First-principles data

formula, case, theory, remark, result
a free-standing (101) film of 6 cation layers cut from tetragonal (P42/nmc) ZrO2, "indexed on a 3.6 × 3.6 × 5.2 Å cell, with 2 H2O taken up on each face, doped with 2 Y for Zr and 1 O vacancy per 45 Å² cell, dopants in the middle layers", r²SCAN+rVV10, not checked against measurements; sensitive to the arrangement of H; the k-mesh can miss a band edge, surface ionization potential on the side where the vacuum level lies higher 6.88 eV; IP (surface with the lower vacuum level) 6.50 eV; E_vac − E_CBM at the surface with the higher vacuum level 2.64 eV; electron affinity (EA) on the lower-vacuum-level side 2.26 eV; calculated electronic band gap (counting any surface states) 4.24 eV
magnesium monoxide, "migration of the aluminum interstitial, path: the lowest for long-range travel, charge +1", r2SCAN, not checked against measurements, "activation energy for migration under hydrostatic strain, volume change -1.5% 1.698 eV; activation energy for migration under hydrostatic strain, volume change +1.5% 1.597 eV; lowest migration barrier over all orientations under -2% biaxial strain in the (001) plane 1.471 eV; lowest migration barrier over all orientations under +2% biaxial strain in the (001) plane 1.268 eV; migration energy at -1% strain under uniaxial stress along [110], most favorable orientation 1.670 eV; migration energy at +1% strain under uniaxial stress along [110], most favorable orientation 1.545 eV"